Calculated properties

Formula  Case  Theory  Remark  Result
the aqueous cleavage of the Si-O bond of Si(OSiH3)(OH)F-OSiH3 (a cluster model of SiO2) by water  3 further explicit waters, in pure water, associative path  r²SCAN-D4/SMD//B3LYP-D4  this method missed its lab check  Gibbs energy of the reactant complex relative to the separated reactants (25 °C) 6.2 kJ/mol; Gibbs energy of the first transition state relative to the separated reactants (Si-O forms, 25 °C) 34.9 kJ/mol; Gibbs energy of the first intermediate relative to the separated reactants (adduct, 25 °C) 26.2 kJ/mol; Gibbs energy of the second transition state relative to the separated reactants (3 H transfers, 25 °C) 44.3 kJ/mol; Gibbs energy of the second intermediate relative to the separated reactants (adduct, 25 °C) 39.0 kJ/mol; Gibbs energy of the third transition state relative to the separated reactants (Si-O breaks, 25 °C) 49.3 kJ/mol
the aqueous cleavage of the Hf-O bond of Hf(OH)3-OSi(OH)3 (a cluster model of a silicate of Hf) by HF  3 further explicit waters, etchant at 1 mol/L, a path on which the metal first binds the new group  LC-ωPBE-D3(BJ)/SMD//B3LYP-D4  this method missed its lab check; includes the metal's uptake of water; the metal may hold too few waters; forms with a further bridge, which can be much lower, were left out  Gibbs energy of the reactant complex relative to the separated reactants (25 °C) -57.4 kJ/mol; Gibbs energy of the first transition state relative to the separated reactants (Hf-F forms, 25 °C) -0.9 kJ/mol; Gibbs energy of the first intermediate relative to the separated reactants (with the bond whole and a new group other than water on the metal, 25 °C) -82.3 kJ/mol; Gibbs energy of the second transition state relative to the separated reactants (2 H transfers, 25 °C) -49.7 kJ/mol; Gibbs energy of the second intermediate relative to the separated reactants (with the bond whole and a new group other than water on the metal, 25 °C) -50.5 kJ/mol; Gibbs energy of the third transition state relative to the separated reactants (Hf-O breaks, 25 °C) -21.5 kJ/mol
the aqueous cleavage of the Mo-O bond of MoO2(OH)-OMoO2OH (a cluster model of MoO3) by acid hydrolysis with H3O⁺  3 further explicit waters, etchant at 1 mol/L, hydrolysis  ωB97M-V/SMD//B3LYP-D4  this method missed its lab check; probably too high, as the hydronium must stay beside the bond; includes the metal's uptake of water; the metal may hold too few waters; forms with a further bridge, which can be much lower, were left out  Gibbs energy of the reactant complex relative to the separated reactants (25 °C) 37.4 kJ/mol; Gibbs energy of the product complex relative to the separated reactants (25 °C) 59.8 kJ/mol
the aqueous cleavage of the Si-H bond of Si(GeH3)(SiH3)(OH)-H (a cluster model of SiGe) by HF2⁻  3 further explicit waters, etchant at 1 mol/L, associative path  ωB97M-V/C-PCM//B3LYP-D4  this method missed its lab check  Gibbs energy of the reactant complex relative to the separated reactants (25 °C) 22.4 kJ/mol; Gibbs energy of the first transition state relative to the separated reactants (Si-F forms, 25 °C) 47.5 kJ/mol; Gibbs energy of the intermediate relative to the separated reactants (adduct, 25 °C) 30.2 kJ/mol; Gibbs energy of the second transition state relative to the separated reactants (Si-H breaks and H transfer, 25 °C) 49.7 kJ/mol; Gibbs energy of the product complex relative to the separated reactants (25 °C) -60.0 kJ/mol